Calculated properties

Calculations on an Al$_{11}$GaMg$_{17}$(11-1) slab (#8) (terminated by 2 Mg, with 2 Al, Mg, 2 Mg, Mg and GaAl$_{2}$ beneath and, on the other side, terminated by 2 Mg, with 2 Al, Mg, 2 Mg, Mg and 3 Al beneath) with DFT (r2SCAN) yield a surface energy γ̄ (mean of top and bottom surfaces) of 0.71 J m⁻² and a mean direction-averaged surface stress (tensile positive) of 1.4 N/m.